Simulation summary

Task: estimate the DFT-HSE06 result for C12H13BrO2 (space group C2).
Answer: computed Eg 5.05 eV